HfPtSi₂ (hafnium platinum silicide) in #31 by GGA-PBEsol => electronic density of states near the Fermi level (within about 0.4 eV) 0.342 states/eV per atom
RuWO₅ (ruthenium tungsten oxide) in #38, point defect S_O (next to 2 Ru and 1 W), 1 of 20 replaced by AM05 (remark: doubtful: the cells may differ in a second way, such as a distortion that only some of them made, so their differences needn't come from the stated change) => electronic density of states near the Fermi level (within about 0.4 eV) 0.244 states/eV per atom
V2AgO6 in P-1 by HSE => calculated bandgap 1.8 eV
MgRhSb (magnesium rhodium antimonide) in #216, (110) surface plane, 6.6 Å thick film by HSE => work function 4.3 eV
BaGd2PdO5 in P4/mbm, Rb substituting for Ba, 1 in 4 by r²SCAN => total magnetic moment per cell 55 Bohr magnetons, maximum local spin moment 6.909 Bohr magnetons
VMoTaO6 in P-421m, (101) surface, 8.3 Å film by r²SCAN => electron affinity χ 4.6 eV
Sc₃InGaN₅ (scandium indium gallium nitride) in #44, (010) surface plane, 6.8 Å thick film by r2SCAN+rVV10 => ionisation energy 4.2 eV
ordered BaSe₀.₅Te₀.₅ in #166, (112̄0) surface plane, 9.5 Å thick film by GGA-PBEsol => surface energy 0.6 J/m2
KNa2 in P63/mmc, (10-10) surface, 19.0 Å film by HSE => electronic density of states near the Fermi level (within about 0.2 eV) 0.470 states/eV per atom
Ga3AlN2P2 in R3m, (11-20) surface, 3.5 Å film by GGA-PBEsol => ionisation energy 5.8 eV
Ca₆Mg₂O (calcium magnesium oxide) in #225, (111) surface plane, 11.7 Å thick film by r²SCAN => electronic density of states near the Fermi level (within about 0.2 eV) 0.771 states/eV per atom
Be2Zn3SSe4 in Cm, (010) surface, 3.8 Å film by HISS => calculated bandgap 4.4 eV
HgSb₂SeSCl₂ in #8 by GGA-PBEsol => Debye temperature derived from elastic moduli 137.5 K
Ti2AlC MAX phase in P63/mmc, Ru substituting for Al, 1 in 8 by r²SCAN => electronic density of states near the Fermi level (within about 0.4 eV) 0.503 states/eV per atom
Y-Pt-In compound YPt₂In in #11, (010) surface plane, 8.7 Å thick film by GGA-PBEsol => surface energy 1.5 J/m2
Sr8In2P in P-1, neutral In interstitial, 33-atom cell, from the pure elements by r²SCAN => formation enthalpy -0.7 eV
Ba₂TiRuO₆ (barium titanium ruthenium oxide) in #123, neutral point defect V_O (next to 2 Ru), 40-atom cell, chemical potentials of the pure elements by r²SCAN => formation enthalpy 3.9 eV
MoVC₂ (molybdenum vanadium carbide) in #164, (101̄0) surface plane, 7.4 Å thick film by DFT-LDA => surface energy 2.4 J/m2
Fe₆Ga₂N (iron gallium nitride) in #123, point defect Cr_Fe (12-fold site), 1 of 24 replaced by HSE (remark: doubtful: the run may have ended in a false, metastable or unconverged electronic or spin state) => total magnetic moment per cell 65.24 Bohr magnetons, maximum local spin moment 3.400 Bohr magnetons
Hf₄S₃Se₃Te₂ in #156, neutral point defect V_Hf (site 1 of 4), 36-atom cell, chemical potentials of the pure elements by DFT-LDA (remark: doubtful: it includes the strain energy of another functional's geometry) => formation enthalpy 7.3 eV
GaAl₂P₃ (gallium aluminum phosphide) in #25 by r²SCAN => calculated widest band gap in the vicinity of the Fermi level 1.898 eV, calculated HOMO-LUMO gap 1.898 eV
Sc-Zn-In compound Sc₃Zn₂In in #123, (101) surface plane, 9.5 Å thick film by HSE => work function 3.6 eV
V-Mo compound V₇Mo in #166, point defect Ta_Mo, 1 of 4 replaced by HSE (remark: doubtful: it relaxed to a cell whose proportions differ from the given one's by over 8%) => substitutional energy 0.6 eV
Fe-Co-Ni compound Fe₃CoNi, (112̄0) thin film, ~7 Å thick, outermost Fe replaced by Mn by HSE => total magnetic moment per atom 2.6 μB per atom